Within r²SCAN+rVV10, ZnGaSnSb3 in C2221 is found to have a Wulff-shape surface energy Σγ_hkl A_hkl/ΣA_hkl of 0.69 J m-2, a proportion of the equilibrium particle surface occupied by the dominant facet type of 22 %, a particle flatness (Wulff model) of 1.042, an elongation of the crystal's equilibrium form of 1.01, a Wulff shape sphericity Ψ of 0.96 and an E_f of a 5 nm nanoparticle of 0.042 eV per atom. Within r²SCAN+rVV10, La7In3 in Cmmm is found to have a Wulff-shape surface energy Σγ_hkl A_hkl/ΣA_hkl of 0.90 J m-2, a particle flatness (Wulff model) of 1.098, an elongation of the crystal's equilibrium form of 1.05, a Wulff shape sphericity Ψ of 0.93 and an E_f of a 5 nm nanoparticle of -0.185 eV per atom. Within r²SCAN+rVV10, Cd2TeSe in I-42d (face: (1 0 2)) is found to have a Wulff-shape surface energy Σγ_hkl A_hkl/ΣA_hkl of 0.42 J m-2, a proportion of the equilibrium particle surface occupied by the dominant facet type of 63 %, a particle flatness (Wulff model) of 1, an elongation of the crystal's equilibrium form of 1, a Wulff shape sphericity Ψ of 0.91 and an E_f of a 5 nm nanoparticle of -0.507 eV per atom. Within r2SCAN meta-GGA, Li3Y2Rh4 in P-3m1 (remark: with most of the surface rearranged) is found to have a Wulff-shape surface energy Σγ_hkl A_hkl/ΣA_hkl of 1.176 J m-2, a proportion of the equilibrium particle surface occupied by the dominant facet type of 23 %, a particle flatness (Wulff model) of 1.18, an elongation of the crystal's equilibrium form of 1, a Wulff shape sphericity Ψ of 0.96 and an E_f of a 5 nm nanoparticle of -0.241 eV per atom. Within r2SCAN meta-GGA, Nb2Te in C2/m is found to have a Wulff-shape surface energy Σγ_hkl A_hkl/ΣA_hkl of 0.696 J m-2, a proportion of the equilibrium particle surface occupied by the dominant facet type of 49 %, a particle flatness (Wulff model) of 1.84, an elongation of the crystal's equilibrium form of 1.45, a Wulff shape sphericity Ψ of 0.80 and an E_f of a 5 nm nanoparticle of -0.190 eV per atom. Within r²SCAN+rVV10, AgHg2 in I4/mmm (remark: with most of the surface rearranged) is found to have a Wulff-shape surface energy Σγ_hkl A_hkl/ΣA_hkl of 0.649 J m-2, a proportion of the equilibrium particle surface occupied by the dominant facet type of 37 %, a particle flatness (Wulff model) of 1, an elongation of the crystal's equilibrium form of 1.12, a Wulff shape sphericity Ψ of 0.96 and an E_f of a 5 nm nanoparticle of 0.152 eV per atom. Within DFT-LDA, CaLa3Te4 in Cmmm is found to have a Wulff-shape surface energy Σγ_hkl A_hkl/ΣA_hkl of 0.52 J m-2, a proportion of the equilibrium particle surface occupied by the dominant facet type of 67 %, a particle flatness (Wulff model) of 1.01, an elongation of the crystal's equilibrium form of 1.02, a Wulff shape sphericity Ψ of 0.81 and an E_f of a 5 nm nanoparticle of -1.468 eV per atom. TaSe4 in C2/c was studied in r²SCAN+rVV10, where its Wulff-shape surface energy Σγ_hkl A_hkl/ΣA_hkl equals 0.28 J m-2, its proportion of the equilibrium particle surface occupied by the dominant facet type equals 54 %, its particle flatness (Wulff model) equals 1.38, its elongation of the crystal's equilibrium form equals 2.4 and its E_f of a 5 nm nanoparticle equals -0.505 eV per atom.